Relaxed structures from a DFT study of Mg on Si's site at the Si core of the basal 90° Shockley partial in SiC (P63mc)

They can include metastable forms and reference structures, such as a clean host or a free molecule. Learned potentials proposed many of the starting structures, and made any amorphous part.

The defect in the dipole's cell (C448MgSi447, charge -1, net moment 1 μB), relaxed in r2SCAN:
896
Lattice="19.5527 -20.1928 -1.5565 17.7566 20.1928 1.5522 0 0 12.3107" pbc="T T T"
Si 8.976 -2.386 -0.186
C 8.891 -5.502 -0.064
C 17.579 -17.966 -0.014
Si 19.368 -17.342 -0.009
C 19.454 -15.449 -0.011
Si 15.934 -14.797 -0.012
Si 21.241 -14.824 -0.011
C 15.969 -12.906 -0.012
C 21.283 -12.921 -0.013
Si 14.203 -12.277 -0.014
Si 19.511 -12.288 -0.012
Si 24.852 -12.31 -0.02
C 14.204 -10.402 -0.014
C 19.521 -10.396 -0.012
C 24.865 -10.4 -0.014
Si 12.429 -9.791 -0.016
Si 17.742 -9.766 -0.012
Si 23.084 -9.756 -0.012
Si 28.433 -9.763 -0.015
C 12.413 -7.915 -0.021
C 17.722 -7.873 -0.011
C 23.076 -7.847 -0.009
C 28.444 -7.837 -0.008
Si 8.884 -7.351 -0.037
Si 14.172 -7.283 -0.013
Si 19.491 -7.24 -0.01
Si 24.859 -7.199 -0.008
Si 30.237 -7.21 -0.013
C 14.132 -5.405 -0.01
C 19.438 -5.35 -0.008
C 24.83 -5.293 -0.002
C 30.267 -5.298 -0.013
Si 10.646 -4.886 -0.02
Si 5.41 -4.811 -0.022
Si 15.877 -4.748 -0.007
Si 21.205 -4.703 -0.01
Si 32.086 -4.696 -0.006
Si 26.624 -4.631 0.039
C 10.655 -3.055 -0.01
C 5.492 -2.925 -0.019
C 15.775 -2.857 0
C 21.088 -2.809 -0.013
C 32.176 -2.795 -0.008
Si 13.991 -2.254 0.002
Si 3.792 -2.237 0.011
Si 19.27 -2.196 -0.007
Si 24.664 -2.106 0.014
Si 30.387 -2.126 -0.014
C 13.786 -0.366 0.026
C 19.054 -0.311 -0.006
C 36.01 -0.304 -0.007
C 26.573 -2.725 0.106
C 4.057 -0.345 0.071
Si 5.933 0.244 0.122
Si 11.992 0.229 0.07
Si 27.176 0.53 0.394
Si 9.407 0.204 1.202
C 8.073 -3.026 1.362
Si 25.076 0.543 1.425
C 8.968 2.095 1.413
C 20.233 -17.98 1.533
C 22.119 -15.466 1.529
C 16.805 -15.433 1.526
Si 23.919 -14.851 1.522
Si 18.582 -14.809 1.527
C 13.324 -12.882 1.526
C 18.622 -12.912 1.526
C 23.953 -12.94 1.521
Si 16.855 -12.282 1.526
Si 22.177 -12.295 1.525
C 11.549 -10.408 1.523
C 16.86 -10.398 1.525
C 22.191 -10.395 1.527
C 27.54 -10.412 1.524
Si 9.773 -9.804 1.52
Si 15.084 -9.777 1.525
Si 20.408 -9.761 1.528
Si 25.76 -9.755 1.526
C 9.766 -7.939 1.509
C 15.064 -7.893 1.524
C 20.392 -7.862 1.529
C 25.763 -7.836 1.53
Si 11.531 -7.324 1.524
Si 16.825 -7.256 1.528
Si 22.169 -7.224 1.529
Si 27.553 -7.193 1.538
C 6.258 -5.454 1.515
C 11.511 -5.462 1.528
C 16.774 -5.371 1.531
C 22.12 -5.331 1.531
Si 8.031 -4.876 1.456
Si 13.244 -4.786 1.528
Si 18.529 -4.725 1.531
Si 23.895 -4.673 1.532
Si 29.388 -4.663 1.54
C 2.892 -2.87 1.541
C 13.169 -2.895 1.541
C 18.414 -2.832 1.533
C 23.775 -2.781 1.531
C 29.463 -2.769 1.545
Si 6.374 -2.357 1.526
Si 11.398 -2.311 1.525
Si 16.613 -2.216 1.541
Si 21.942 -2.171 1.531
Si 33.124 -2.177 1.534
C 1.348 -0.317 1.55
C 21.681 -0.291 1.527
C 33.38 -0.285 1.514
Si 19.891 0.329 1.538
Si 35.17 0.334 1.531
Si 29.937 0.387 1.543
C 14.382 2.178 1.549
C 19.721 2.222 1.54
Si 5.181 2.797 1.544
Si 10.753 2.757 1.515
Si 16.154 2.821 1.544
Si 21.467 2.867 1.536
Si 31.852 2.89 1.544
C 5.248 4.697 1.535
C 10.688 4.659 1.531
C 16.067 4.712 1.541
C 21.392 4.754 1.542
C 31.918 4.778 1.542
Si 7.056 5.308 1.508
Si 12.47 5.315 1.539
Si 17.838 5.355 1.54
Si 23.144 5.408 1.545
Si 28.42 5.457 1.543
C 7.077 7.228 1.527
C 12.444 7.225 1.541
C 17.797 7.251 1.541
C 23.115 7.289 1.543
C 28.423 7.325 1.539
Si 10.655 7.853 1.538
Si 16.013 7.869 1.542
Si 21.34 7.89 1.541
Si 26.648 7.919 1.543
C 10.659 9.769 1.543
C 16.007 9.764 1.544
C 21.328 9.769 1.541
C 26.644 9.782 1.535
Si 14.23 10.401 1.544
Si 19.558 10.397 1.542
Si 24.868 10.386 1.537
C 14.253 12.307 1.548
C 19.572 12.288 1.544
C 24.867 12.254 1.533
Si 16.041 12.929 1.547
Si 21.348 12.9 1.541
C 21.391 14.782 1.543
C 27.563 -5.283 1.553
Si 27.665 -2.099 1.607
C 11.157 -0.421 1.592
C 16.392 -0.33 1.557
Si 3.153 0.303 1.567
Si 14.572 0.285 1.582
C 3.353 2.194 1.55
C 30.081 2.285 1.556
C 24.898 2.398 1.552
Si 26.654 2.993 1.59
C 26.658 4.854 1.568
C 16.098 14.823 1.55
Si 17.893 15.45 1.55
C 18.007 17.346 1.556
Si 16.257 17.993 1.554
C 28.175 -0.247 1.748
C 6.746 -0.522 1.758
C 8.279 -0.526 2.472
Si 8.81 -2.357 2.905
Si 8.884 -7.338 3.043
C 8.88 -5.477 3.019
Si 10.62 -4.831 3.048
Si 24.677 -2.115 3.041
C 24.37 -0.236 3
C 30.828 -0.25 3.03
Si 22.54 0.36 3.046
Si 7.941 2.719 2.972
C 7.954 4.641 3.026
C 17.578 -17.964 3.066
Si 19.366 -17.341 3.069
C 19.452 -15.448 3.067
Si 15.946 -14.783 3.066
Si 21.239 -14.822 3.066
C 15.976 -12.897 3.066
C 21.281 -12.921 3.064
Si 14.206 -12.278 3.066
Si 19.51 -12.288 3.066
Si 24.854 -12.312 3.058
C 14.207 -10.403 3.065
C 19.52 -10.396 3.066
C 24.867 -10.401 3.064
Si 12.432 -9.794 3.062
Si 17.741 -9.767 3.066
Si 23.084 -9.756 3.066
Si 28.434 -9.763 3.066
C 12.419 -7.925 3.058
C 17.72 -7.874 3.067
C 23.077 -7.846 3.068
C 28.445 -7.839 3.077
Si 14.174 -7.284 3.062
Si 19.49 -7.241 3.068
Si 24.86 -7.199 3.069
Si 30.237 -7.208 3.08
C 14.135 -5.406 3.063
C 19.436 -5.352 3.07
C 24.833 -5.291 3.069
C 30.267 -5.293 3.091
Si 5.41 -4.816 3.064
Si 15.876 -4.746 3.07
Si 21.202 -4.706 3.07
Si 32.091 -4.698 3.079
Si 26.624 -4.622 3.075
C 5.498 -2.938 3.072
C 10.577 -2.936 3.055
C 15.773 -2.852 3.077
C 21.08 -2.814 3.07
C 32.189 -2.804 3.084
C 26.57 -2.693 3.074
Si 3.786 -2.247 3.081
Si 13.982 -2.247 3.085
Si 19.266 -2.197 3.074
Si 30.415 -2.112 3.081
C 13.701 -0.366 3.14
C 3.973 -0.349 3.111
C 19.044 -0.314 3.073
C 36.016 -0.303 3.077
Si 5.766 0.241 3.146
Si 0.51 0.321 3.094
Si 17.248 0.311 3.086
Si 32.571 0.358 3.061
C 6.068 2.131 3.067
C 11.662 2.12 3.086
C 17.068 2.205 3.081
C 22.344 2.25 3.078
C 32.712 2.254 3.076
C 27.523 2.38 3.136
Si 2.486 2.831 3.093
Si 13.454 2.782 3.089
Si 18.824 2.844 3.077
Si 24.061 2.938 3.095
Si 34.483 2.869 3.077
Si 29.272 2.997 3.089
C 13.377 4.68 3.08
C 18.738 4.732 3.079
C 24.022 4.811 3.095
C 29.296 4.853 3.078
Si 9.758 5.278 3.065
Si 15.158 5.335 3.081
Si 20.499 5.376 3.079
Si 31.065 5.434 3.08
Si 25.777 5.452 3.097
C 9.758 7.206 3.075
C 15.122 7.238 3.081
C 20.46 7.266 3.08
C 25.765 7.32 3.085
Si 7.978 7.862 3.07
Si 13.334 7.859 3.082
Si 18.683 7.879 3.08
Si 23.991 7.908 3.081
Si 29.307 7.919 3.079
C 13.333 9.765 3.084
C 18.672 9.766 3.081
C 23.982 9.776 3.077
Si 11.554 10.417 3.083
Si 16.899 10.399 3.083
Si 22.211 10.393 3.079
C 11.571 12.338 3.089
C 16.92 12.297 3.085
C 22.217 12.274 3.079
Si 13.368 12.948 3.087
Si 18.7 12.919 3.084
Si 23.991 12.87 3.072
C 13.417 14.846 3.09
C 18.756 14.808 3.087
Si 20.54 15.428 3.084
Si 15.225 15.465 3.09
C 15.336 17.362 3.093
Si 18.914 17.979 3.095
Si 11.822 0.22 3.187
Si 27.871 0.564 3.437
Si 8.34 0.214 4.293
C 8.059 -3.005 4.495
Si 29.975 0.536 4.489
C 8.796 2.081 4.503
C 20.229 -17.978 4.609
Si 22.035 -17.359 4.612
C 22.117 -15.464 4.604
C 16.805 -15.434 4.605
Si 18.581 -14.81 4.607
Si 23.917 -14.849 4.597
C 13.321 -12.888 4.604
C 18.622 -12.913 4.605
C 23.952 -12.939 4.597
Si 16.855 -12.282 4.606
Si 22.177 -12.295 4.602
C 11.55 -10.408 4.6
C 16.86 -10.397 4.606
C 22.19 -10.395 4.605
C 27.539 -10.413 4.601
Si 9.773 -9.806 4.596
Si 15.084 -9.775 4.603
Si 20.409 -9.761 4.605
Si 25.761 -9.754 4.603
C 9.767 -7.942 4.582
C 15.063 -7.89 4.603
C 20.393 -7.86 4.607
C 25.762 -7.833 4.608
Si 11.53 -7.322 4.588
Si 16.825 -7.256 4.606
Si 22.171 -7.222 4.607
Si 27.547 -7.18 4.613
C 6.258 -5.46 4.596
C 11.509 -5.457 4.581
C 16.773 -5.37 4.609
C 22.126 -5.325 4.608
C 27.538 -5.251 4.624
Si 8.022 -4.867 4.555
Si 13.25 -4.798 4.603
Si 18.529 -4.725 4.61
Si 23.905 -4.668 4.607
Si 29.34 -4.602 4.615
C 2.894 -2.864 4.622
C 13.184 -2.917 4.612
C 18.413 -2.832 4.614
C 23.806 -2.766 4.598
C 29.339 -2.626 4.614
Si 11.417 -2.364 4.625
Si 6.378 -2.298 4.609
Si 16.614 -2.216 4.617
Si 21.951 -2.17 4.603
Si 33.136 -2.175 4.613
C 1.362 -0.317 4.645
C 16.406 -0.331 4.625
C 21.687 -0.29 4.584
C 33.387 -0.284 4.605
Si 14.598 0.287 4.641
Si 19.891 0.329 4.604
Si 35.17 0.336 4.616
Si 25.093 0.394 4.58
C 3.367 2.189 4.635
C 14.398 2.18 4.623
C 19.715 2.222 4.616
C 24.946 2.295 4.621
C 30.141 2.392 4.616
Si 10.684 2.684 4.599
Si 5.201 2.782 4.628
Si 16.162 2.824 4.621
Si 21.459 2.867 4.614
Si 31.889 2.935 4.617
C 10.655 4.618 4.61
C 5.255 4.687 4.616
C 16.071 4.714 4.619
C 21.388 4.755 4.617
C 26.654 4.846 4.635
C 31.939 4.809 4.617
Si 7.063 5.294 4.588
Si 12.453 5.295 4.616
Si 17.841 5.357 4.619
Si 23.135 5.423 4.621
Si 28.419 5.45 4.626
C 7.08 7.221 4.605
C 12.436 7.214 4.618
C 17.799 7.252 4.619
C 23.11 7.298 4.619
C 28.423 7.321 4.619
Si 10.653 7.853 4.615
Si 16.014 7.87 4.62
Si 21.337 7.893 4.619
Si 26.648 7.921 4.619
C 10.659 9.768 4.62
C 16.008 9.765 4.621
C 21.326 9.771 4.618
C 26.644 9.782 4.611
Si 14.231 10.403 4.622
Si 19.556 10.398 4.62
Si 24.868 10.388 4.614
C 14.254 12.308 4.625
C 19.571 12.288 4.622
C 24.867 12.259 4.61
Si 16.042 12.929 4.625
Si 21.346 12.9 4.62
C 16.099 14.823 4.628
C 21.39 14.781 4.621
Si 17.894 15.451 4.627
C 18.01 17.348 4.634
Si 16.259 17.994 4.632
Si 27.366 -2.054 4.666
C 6.595 -0.402 4.688
C 26.843 -0.227 4.736
Si 3.18 0.298 4.669
Si 26.66 2.983 4.658
C 11.026 -0.534 4.836
C 9.484 -0.554 5.513
Si 8.976 -2.386 5.97
C 17.573 -17.966 6.145
Si 19.364 -17.343 6.148
C 19.452 -15.45 6.146
Si 15.932 -14.798 6.142
Si 21.24 -14.824 6.145
C 15.969 -12.906 6.142
C 21.282 -12.922 6.143
Si 14.204 -12.276 6.142
Si 19.51 -12.288 6.144
Si 24.852 -12.31 6.136
C 14.205 -10.401 6.141
C 19.52 -10.396 6.144
C 24.865 -10.4 6.142
Si 12.429 -9.79 6.139
Si 17.742 -9.766 6.144
Si 23.083 -9.756 6.144
Si 28.433 -9.761 6.141
C 12.413 -7.915 6.135
C 17.721 -7.873 6.145
C 23.076 -7.847 6.146
C 28.444 -7.835 6.148
Si 8.884 -7.352 6.119
Si 14.172 -7.283 6.142
Si 19.491 -7.24 6.146
Si 24.858 -7.199 6.147
Si 30.237 -7.208 6.14
C 8.891 -5.502 6.091
C 14.132 -5.405 6.146
C 19.438 -5.35 6.148
C 30.266 -5.297 6.136
Si 10.646 -4.887 6.135
Si 5.41 -4.811 6.134
Si 15.877 -4.748 6.149
Si 21.205 -4.704 6.148
Si 32.084 -4.69 6.146
C 10.655 -3.055 6.146
C 5.492 -2.924 6.137
C 21.088 -2.809 6.147
C 32.173 -2.789 6.139
Si 30.382 -2.099 6.137
C 24.237 -0.258 6.104
C 30.717 -0.216 6.067
Si 22.494 0.353 6.132
Si 32.519 0.37 6.118
C 11.689 2.121 6.142
C 22.34 2.25 6.147
Si 7.952 2.723 6.091
Si 24.061 2.943 6.147
C 7.957 4.644 6.126
C 24.021 4.814 6.149
Si 9.759 5.282 6.145
Si 7.977 7.862 6.147
C 24.828 -5.292 6.152
Si 26.618 -4.623 6.18
C 15.776 -2.857 6.156
C 26.554 -2.707 6.225
Si 13.991 -2.254 6.158
Si 3.792 -2.237 6.167
Si 19.27 -2.196 6.151
Si 24.647 -2.115 6.165
C 13.786 -0.366 6.183
C 4.056 -0.345 6.228
C 19.057 -0.311 6.156
C 36.009 -0.303 6.158
Si 11.992 0.228 6.226
Si 0.497 0.322 6.172
Si 17.244 0.311 6.167
C 6.099 2.14 6.184
C 17.067 2.204 6.163
C 32.704 2.258 6.153
C 27.5 2.373 6.197
Si 13.466 2.794 6.153
Si 18.826 2.841 6.159
Si 29.257 2.95 6.165
Si 34.479 2.868 6.158
C 13.382 4.687 6.155
C 18.739 4.73 6.158
C 29.289 4.826 6.162
Si 15.161 5.338 6.156
Si 20.501 5.374 6.159
Si 31.058 5.424 6.157
Si 25.775 5.461 6.165
C 9.758 7.208 6.153
C 15.124 7.239 6.158
C 20.462 7.265 6.159
C 25.763 7.328 6.155
Si 13.335 7.858 6.156
Si 18.683 7.879 6.159
Si 23.991 7.91 6.157
Si 29.308 7.92 6.157
C 13.335 9.762 6.159
C 18.672 9.766 6.159
C 23.981 9.778 6.154
Si 11.556 10.412 6.16
Si 16.899 10.399 6.161
Si 22.21 10.394 6.157
C 11.578 12.326 6.165
C 16.92 12.297 6.164
C 22.217 12.274 6.157
Si 13.371 12.947 6.166
Si 18.7 12.919 6.162
Si 23.992 12.867 6.152
C 13.422 14.844 6.17
C 18.755 14.81 6.165
Si 20.54 15.431 6.164
Si 15.228 15.465 6.168
C 15.343 17.361 6.171
Si 18.915 17.98 6.177
Si 5.933 0.244 6.278
Si 27.179 0.544 6.438
Si 9.407 0.204 7.357
C 8.073 -3.026 7.517
C 28.243 -0.352 7.546
Si 8.031 -4.876 7.612
Si 29.905 0.381 7.624
Si 25.096 0.557 7.55
C 8.968 2.095 7.568
C 20.229 -17.981 7.689
Si 22.037 -17.363 7.692
C 22.118 -15.467 7.685
C 16.8 -15.436 7.682
Si 23.918 -14.851 7.677
Si 18.578 -14.811 7.682
C 13.327 -12.881 7.681
C 18.621 -12.914 7.682
C 23.952 -12.94 7.677
Si 16.853 -12.284 7.681
Si 22.177 -12.295 7.681
C 11.549 -10.409 7.679
C 16.859 -10.399 7.681
C 22.191 -10.395 7.683
C 27.54 -10.411 7.679
Si 9.773 -9.807 7.676
Si 15.083 -9.777 7.681
Si 20.409 -9.761 7.683
Si 25.761 -9.754 7.681
C 9.766 -7.941 7.665
C 15.064 -7.893 7.68
C 20.393 -7.861 7.685
C 25.763 -7.834 7.685
Si 11.531 -7.325 7.679
Si 16.825 -7.256 7.683
Si 22.17 -7.223 7.685
Si 27.55 -7.186 7.691
C 6.258 -5.454 7.67
C 11.51 -5.463 7.683
C 16.774 -5.371 7.687
C 22.122 -5.329 7.687
C 27.56 -5.271 7.701
Si 13.244 -4.787 7.684
Si 18.53 -4.725 7.687
Si 23.898 -4.671 7.69
Si 29.394 -4.669 7.695
C 2.891 -2.87 7.697
C 13.169 -2.896 7.696
C 18.415 -2.832 7.69
C 23.783 -2.777 7.693
C 29.477 -2.793 7.696
Si 6.374 -2.357 7.681
Si 11.398 -2.311 7.681
Si 16.613 -2.216 7.697
Si 21.948 -2.171 7.69
Si 33.112 -2.176 7.687
Si 27.689 -2.096 7.694
C 11.156 -0.421 7.747
C 1.346 -0.317 7.709
C 16.393 -0.331 7.714
C 21.702 -0.289 7.692
C 33.346 -0.281 7.673
Si 3.152 0.303 7.724
Si 14.572 0.285 7.738
Si 19.902 0.33 7.698
Si 35.151 0.335 7.69
C 3.352 2.194 7.707
C 14.382 2.178 7.705
C 19.725 2.222 7.696
C 30.074 2.28 7.695
C 24.904 2.404 7.692
Si 5.181 2.797 7.7
Si 10.753 2.757 7.67
Si 16.155 2.821 7.701
Si 21.473 2.866 7.694
Si 31.841 2.888 7.691
Si 26.661 3.024 7.74
C 5.248 4.697 7.691
C 10.688 4.659 7.686
C 16.067 4.712 7.697
C 21.395 4.753 7.697
C 31.918 4.778 7.694
C 26.65 4.883 7.698
Si 7.055 5.308 7.664
Si 12.469 5.315 7.694
Si 17.839 5.355 7.697
Si 23.149 5.407 7.702
Si 28.42 5.458 7.701
C 7.077 7.228 7.683
C 12.444 7.225 7.696
C 17.797 7.251 7.697
C 23.117 7.288 7.698
C 28.426 7.328 7.695
Si 10.654 7.853 7.693
Si 16.013 7.87 7.698
Si 21.342 7.889 7.697
Si 26.649 7.916 7.698
C 10.658 9.769 7.698
C 16.007 9.764 7.699
C 21.328 9.768 7.696
C 26.644 9.781 7.69
Si 14.23 10.401 7.7
Si 19.558 10.397 7.698
Si 24.868 10.386 7.693
C 14.253 12.307 7.704
C 19.572 12.288 7.7
C 24.867 12.254 7.689
Si 16.041 12.929 7.704
Si 21.348 12.9 7.697
C 16.098 14.823 7.707
C 21.391 14.783 7.698
Si 17.893 15.45 7.706
C 18.007 17.347 7.713
Si 16.257 17.994 7.711
C 6.747 -0.522 7.914
C 8.279 -0.526 8.627
Si 8.81 -2.357 9.06
Si 7.941 2.719 9.127
C 17.568 -17.966 9.22
Si 19.36 -17.343 9.224
C 19.449 -15.449 9.222
Si 15.94 -14.789 9.222
Si 21.237 -14.823 9.221
C 15.974 -12.901 9.222
C 21.28 -12.921 9.22
Si 14.205 -12.279 9.221
Si 19.508 -12.289 9.221
Si 24.854 -12.312 9.214
C 14.207 -10.404 9.221
C 19.52 -10.396 9.222
C 24.867 -10.401 9.219
Si 12.431 -9.795 9.217
Si 17.741 -9.767 9.221
Si 23.085 -9.755 9.221
Si 28.433 -9.761 9.22
C 12.419 -7.925 9.213
C 17.721 -7.874 9.222
C 23.079 -7.844 9.223
C 28.443 -7.836 9.23
Si 8.884 -7.339 9.199
Si 14.174 -7.284 9.217
Si 19.491 -7.24 9.223
Si 24.863 -7.194 9.224
Si 30.237 -7.212 9.236
C 8.88 -5.478 9.174
C 14.135 -5.406 9.219
C 19.437 -5.351 9.226
C 24.839 -5.285 9.225
C 30.267 -5.304 9.248
Si 5.41 -4.817 9.22
Si 10.62 -4.831 9.204
Si 15.876 -4.746 9.225
Si 21.204 -4.705 9.226
Si 32.085 -4.698 9.233
Si 26.633 -4.605 9.231
C 5.498 -2.939 9.228
C 10.577 -2.936 9.211
C 15.772 -2.853 9.233
C 21.085 -2.813 9.227
C 32.178 -2.8 9.239
C 26.594 -2.668 9.223
Si 3.786 -2.247 9.236
Si 13.982 -2.248 9.24
Si 19.27 -2.198 9.23
Si 24.706 -2.11 9.2
Si 30.391 -2.127 9.237
C 19.049 -0.314 9.229
C 36.002 -0.303 9.234
C 24.442 -0.226 9.165
C 30.729 -0.247 9.19
Si 17.251 0.311 9.241
Si 22.577 0.365 9.21
Si 32.518 0.362 9.217
C 6.068 2.131 9.223
C 11.662 2.12 9.241
C 17.071 2.205 9.237
C 22.356 2.251 9.235
C 32.691 2.252 9.232
Si 13.454 2.782 9.244
Si 18.827 2.844 9.233
Si 34.47 2.866 9.232
Si 29.231 2.976 9.227
C 7.954 4.641 9.181
C 13.377 4.68 9.235
C 18.74 4.732 9.234
C 29.306 4.85 9.233
Si 9.758 5.279 9.22
Si 15.157 5.335 9.237
Si 20.502 5.375 9.235
Si 31.062 5.433 9.233
C 9.758 7.206 9.231
C 15.122 7.238 9.237
C 20.462 7.265 9.235
C 25.768 7.319 9.242
Si 7.977 7.863 9.225
Si 13.333 7.859 9.237
Si 18.684 7.879 9.236
Si 23.994 7.906 9.237
Si 29.309 7.917 9.235
C 13.333 9.765 9.239
C 18.672 9.766 9.237
C 23.983 9.775 9.232
Si 11.554 10.417 9.238
Si 16.899 10.399 9.238
Si 22.212 10.392 9.235
C 11.57 12.339 9.242
C 16.92 12.297 9.241
C 22.217 12.273 9.235
Si 18.7 12.919 9.24
Si 23.991 12.87 9.228
Si 13.367 12.95 9.242
C 13.414 14.849 9.245
C 18.755 14.809 9.243
Si 20.54 15.429 9.24
Si 15.222 15.467 9.245
C 15.329 17.366 9.247
C 13.7 -0.366 9.295
C 3.974 -0.349 9.266
Si 5.767 0.241 9.301
Si 11.822 0.219 9.342
Si 0.502 0.321 9.25
Mg 27.631 0.456 9.345
C 27.498 2.497 9.251
Si 24.079 2.93 9.254
C 24.03 4.806 9.251
Si 25.786 5.448 9.255
Si 18.912 17.98 9.252
Si 8.341 0.214 10.448
C 9.767 -7.942 10.737
Si 11.53 -7.322 10.743
C 11.509 -5.457 10.736
Si 8.022 -4.867 10.71
C 8.059 -3.006 10.651
C 21.701 -0.289 10.736
Si 29.993 0.512 10.734
C 8.796 2.081 10.658
Si 7.063 5.294 10.743
C 20.228 -17.979 10.762
Si 22.035 -17.359 10.766
C 22.117 -15.465 10.759
C 16.801 -15.437 10.761
Si 18.579 -14.811 10.762
Si 23.917 -14.849 10.752
C 13.321 -12.891 10.76
C 18.621 -12.914 10.761
C 23.952 -12.939 10.752
Si 16.853 -12.284 10.761
Si 22.177 -12.295 10.757
C 11.55 -10.409 10.756
C 16.859 -10.399 10.761
C 22.191 -10.395 10.759
C 27.539 -10.413 10.756
Si 9.774 -9.807 10.751
Si 15.084 -9.775 10.759
Si 20.409 -9.76 10.76
Si 25.761 -9.753 10.758
C 15.063 -7.89 10.758
C 20.395 -7.859 10.762
C 25.762 -7.832 10.764
Si 16.825 -7.256 10.761
Si 22.173 -7.22 10.763
Si 27.546 -7.178 10.768
C 6.259 -5.46 10.752
C 16.773 -5.371 10.764
C 22.13 -5.323 10.764
C 27.539 -5.25 10.782
Si 13.25 -4.798 10.758
Si 18.529 -4.725 10.765
Si 23.912 -4.662 10.763
Si 29.343 -4.61 10.774
C 2.893 -2.864 10.777
C 13.183 -2.917 10.768
C 18.413 -2.833 10.767
C 23.821 -2.76 10.755
C 29.348 -2.65 10.779
Si 11.417 -2.364 10.781
Si 6.378 -2.298 10.764
Si 16.614 -2.217 10.771
Si 21.962 -2.168 10.759
Si 33.125 -2.178 10.767
C 6.595 -0.402 10.843
C 1.361 -0.317 10.797
C 16.405 -0.331 10.778
C 33.349 -0.285 10.761
Si 3.18 0.298 10.823
Si 14.597 0.287 10.795
Si 19.9 0.329 10.757
Si 35.151 0.335 10.77
Si 25.168 0.385 10.784
C 3.367 2.188 10.79
C 14.398 2.18 10.778
C 19.72 2.222 10.77
C 24.956 2.289 10.788
C 30.102 2.364 10.775
Si 10.683 2.684 10.754
Si 5.201 2.782 10.783
Si 16.162 2.824 10.775
Si 21.466 2.867 10.77
Si 31.864 2.922 10.771
Si 26.677 2.967 10.793
C 10.654 4.619 10.765
C 5.255 4.687 10.771
C 16.071 4.714 10.774
C 21.392 4.754 10.773
C 26.655 4.847 10.807
C 31.93 4.799 10.773
Si 12.452 5.295 10.771
Si 17.841 5.357 10.773
Si 23.143 5.419 10.777
Si 28.42 5.442 10.778
C 7.08 7.221 10.76
C 12.436 7.214 10.773
C 17.799 7.252 10.774
C 23.113 7.296 10.776
C 28.425 7.317 10.775
Si 10.652 7.854 10.77
Si 16.014 7.87 10.775
Si 21.34 7.892 10.774
Si 26.65 7.914 10.778
C 10.658 9.77 10.775
C 16.007 9.765 10.776
C 21.327 9.77 10.774
C 26.644 9.778 10.769
Si 14.23 10.403 10.777
Si 19.557 10.397 10.776
Si 24.869 10.386 10.77
C 14.253 12.309 10.78
C 19.572 12.288 10.778
C 24.868 12.258 10.766
Si 16.041 12.93 10.78
Si 21.347 12.899 10.775
C 16.097 14.825 10.782
C 21.39 14.781 10.777
Si 17.892 15.451 10.783
C 18.005 17.35 10.789
Si 16.253 17.994 10.787
Si 27.381 -2.05 10.853
C 11.026 -0.534 10.991
C 26.884 -0.292 11.094
C 9.484 -0.554 11.668
Si 7.952 2.723 12.246
C 24.235 -0.251 12.274
C 30.697 -0.24 12.285
Si 0.498 0.322 12.322
Si 17.243 0.311 12.319
Si 22.496 0.356 12.289
Si 32.516 0.363 12.299
C 6.099 2.14 12.339
C 11.689 2.121 12.297
C 17.067 2.204 12.316
C 22.343 2.251 12.306
C 32.692 2.252 12.31
Si 13.466 2.794 12.308
Si 18.826 2.841 12.312
Si 24.068 2.938 12.303
Si 29.245 2.94 12.332
Si 34.473 2.865 12.313
C 7.957 4.644 12.281
C 13.382 4.687 12.31
C 18.739 4.73 12.312
C 24.024 4.81 12.31
C 29.288 4.818 12.321
Si 9.759 5.282 12.3
Si 15.16 5.338 12.311
Si 20.501 5.374 12.312
Si 25.78 5.449 12.329
Si 31.055 5.42 12.313
C 9.759 7.209 12.308
C 15.124 7.239 12.313
C 20.461 7.265 12.313
C 25.765 7.319 12.321
Si 7.977 7.862 12.302
Si 13.335 7.858 12.311
Si 18.683 7.879 12.314
Si 23.993 7.907 12.315
Si 29.307 7.918 12.311
C 13.335 9.762 12.314
C 18.672 9.766 12.314
C 23.982 9.775 12.31
Si 11.556 10.411 12.316
Si 16.899 10.399 12.316
Si 22.211 10.392 12.312
C 11.577 12.325 12.322
C 16.919 12.298 12.318
C 22.217 12.273 12.312
Si 13.37 12.946 12.321
Si 18.7 12.919 12.317
Si 23.992 12.867 12.307
C 13.421 14.844 12.325
C 18.755 14.81 12.32
Si 20.54 15.431 12.318
Si 15.225 15.465 12.323
C 15.336 17.363 12.327
Si 18.914 17.98 12.331
C 27.499 2.357 12.38
